First-principles data

PBEsol run on ordered Zr0.5Ti0.5Se2 [#10], platinum atom occupying a titanium lattice site (Pt_Ti), 1 in 4 (remark: doubtful: it includes the strain energy of another functional's geometry) finished: energy of substitution = 2.82 eV
r2SCAN+rVV10 run on Mo2CrMn3 [#166], vanadium atom occupying a molybdenum lattice site, 1 in 8 (remark: doubtful: the cells may be in different spin or electronic states, so their differences needn't come from the stated change) finished: energy of substitution = -2.06 eV